Simulation summary

1. 2H-YCuO2 (P63/mmc), +2.4% biaxial strain in the (10-10) plane, other dimensions held: PBEsol energy relative to the unstrained cell 15.69 meV/atom, mean in-plane stress, positive in tension 7.197 GPa